Computed values

Q: What does DFT (r2SCAN) give for an O atom (bonded to 2 Ga and 2 Zn; 2.66 Å from the defect) at an O vacancy holding one H (charge -1; as H on metal; the missing O was bonded to 1 In and 3 Zn; nearest metals In at 1.6 Å, In at 1.8 Å, Zn at 2.0 Å, Zn at 3.6 Å and In at 3.9 Å) in a-InGaZnO$_{4}$ obtained at a quenching rate of 270 K ps⁻¹ (remark: such values missed their lab check; a learned potential made the glass; metals trap two of the electrons, and in HSE06 such forms are almost never as stable as charge +1; includes a lasting rearrangement of the glass; the sign means little, as η is near 1)?
A: The quadrupole coupling C_Q of ¹⁷O is -2.58 MHz and the field-gradient asymmetry η is 0.96.